{"compound": "cubic magnesia", "space_group": "Fm-3m", "system": "C-on-O substitution (C_O)", "method": "hybrid DFT (HSE06)", "remark": "a further charge may be stable", "lowest stable charge [e]": -2}
{"compound": "α-Al2O3", "space_group": "R-3c", "system": "interstitial Si, with the pure elements as reservoirs", "method": "r2SCAN with HSE06 band edges", "remark": "a lower state may be missing; an unsure finite-size correction; not checked against measurements", "formation energy with Fermi level in mid gap [eV]": 6.37, "most stable charge with Fermi level in mid gap [e]": 3}